Simulation summary

We ran PET-OMat-S (machine-learned potential) on Ga<sub>4</sub>Au<sub>2</sub>ReFe (Pmm2) (1 + 1 superlattice) and found that its average volume per atom is 16.0 A^3/atom.
When ordered CaSn<sub>2</sub>Se<sub>1.5</sub>S<sub>1.5</sub> (P2/m) (1 + 1 superlattice) is calculated with mBJ, the calculated energy gap is 0.93 eV.